Simulation summary

When Ga3InPSb3 (P3m1, no. 156) (-3% uniaxial strain along [1-100]) is calculated with PET-OMAD-S (machine-learned potential), the energy relative to the unstrained structure is 4.692 meV/atom and the longitudinal stress in uniaxial tension (+) or compression (−) is -1.804 GPa.

When PtTa3Hf2 (R-3m, no. 166) is calculated with mBEEF, the mean atomic volume is 18.4 A^3/atom.

We ran GGA-PBEsol on NbPt2Al3 (P4/mmm) (remark: without LO-TO splitting) and found that its highest Γ-point phonon frequency is 345 cm-1.

We ran DFT-LDA on Zr3TaC4 (Pm-3m, no. 221) (on the lattice of TaTi3C4) and found that its electronic DOS in a window of about ±0.2 eV centered on the Fermi energy is 0.216 states/eV per atom.

We ran MS1 on YInSc3N5 (R3m, no. 160) and found that its mean atomic volume is 12.4 A^3/atom.

When InCu4Sc (F-43m, no. 216) (+2.4% uniaxial strain along [001], other dimensions held) is calculated with HSE, the electronic DOS in a window of about ±0.2 eV centered on the Fermi energy is 0.077 states/eV per atom, the energy relative to the unstrained structure is 4.357 meV/atom and the longitudinal stress in uniaxial tension (+) or compression (−) is 3.910 GPa.

When Hf2H4SeS3 (Cm, no. 8) is calculated with r2SCAN+D3(BJ)-ATM (remark: doubtful: the cell and its end members may not have kept one structure), the energy relative to the composition-weighted average of HfH2Se2 and HfH2S2 in their C2/m forms is 0.456 meV/atom.

We ran GGA-PBEsol on YRuAl (P-6m2) and found that its orientation-averaged ρλ product is 10.90 10⁻¹⁶ Ω m², its ρλ perpendicular to the c-axis is 8.891 10⁻¹⁶ Ω m², its out-of-plane (c-axis) ρλ product is 19.87 10⁻¹⁶ Ω m², its ν_VRH is 0.351, its longitudinal sound velocity v_l (polycrystalline) is 4.971 km s⁻¹ and its polycrystalline transverse sound velocity is 2.380 km s⁻¹.

We ran GGA-PBEsol on ordered GeSe0.8Te0.2 (I4/mmm, no. 139) and found that its lowest Γ-point phonon frequency excluding acoustic modes (imaginary reported as negative) is -86.71 cm-1.

When SnZn2SrGe (I4mm, no. 107) (on the lattice of SrZn2GaGe) is calculated with HISS, the calculated band gap is 0.00 eV.

We ran vdW-DF2 on ZnCd3Ca2O6 (C2, no. 5) (remark: doubtful: it includes the strain energy of another functional's geometry) and found that its formation energy is -1.86 eV/atom.

When CoRh3 (Pm-3m, no. 221) is calculated with OFR2, the formation energy is 0.06 eV/atom.